First-principles data

| compound | symmetry | system | theory | remark | result |
|---|---|---|---|---|---|
| RuNiAl2 | P4/mmm | +1.6% strain applied along the [001] axis | r²SCAN | - | density of states within about 0.2 eV of the Fermi energy 0.338 states/eV per atom; average Fermi velocity 5.399 10⁵ m/s; strain energy per atom 2.840 meV/atom; uniaxial stress σ (positive in tension) 4.278 GPa |
| GeSn4 | R-3m | - | PBEsol | - | bulk modulus 45 GPa |
| PbSiCSn | P3m1 | - | LDA | doubtful: it includes the strain energy of another functional's geometry | E_form 0.5 eV/atom |
| SnSi4Ge5 | R3m | +1.6% strain applied along the [0001] axis | GFN1-xTB (tight binding) | - | strain energy per atom 2.132 meV/atom; uniaxial stress σ (positive in tension) 1.725 GPa |
| Ge5SiN8 | R-3m | -1.2% strain applied along the [1-100] axis | r²SCAN | - | average volume per atom 10 A^3/atom |
| Sb4S3Te3 | C2/m | (100) plane strained biaxially by -0.75% | MACE-MPA-0+D3(BJ) (machine-learned potential) | - | strain energy per atom 0.576 meV/atom; ⟨σ_∥⟩ (tension positive) -0.436 GPa |
| CaHgFe4O8 | R3m | - | PBEsol | - | density of states within about 0.4 eV of the Fermi energy 0.509 states/eV per atom; spin polarization P close to the Fermi level -22.55 %; largest local spin magnetic moment μ_spin 3.470 μ_B |
| GaIn2AlO6 | R3 | - | r²SCAN | - | calculated energy band gap 2.9 eV |